Computed values

compound; space group; case; functional; magnetic moment [μB per atom]
MnCo5(101) surface; #123; 4.7 Å thick film; HSE; 2.33